## Fe9Co4Si3 in Fm-3m
r2SCAN meta-GGA results
atomic volume: 11 Å³/atom

## La₃Rh₃As₄ in No. 220
r2SCAN meta-GGA results
atomic volume: 22 Å³/atom

## K₂NaCuH₆ in No. 139
HSE06 hybrid DFT results
calculated Eg: 2.4 eV

## YNbN2I2 in C2/m
r²SCAN+D4 results
E_f: -1.4 eV atom⁻¹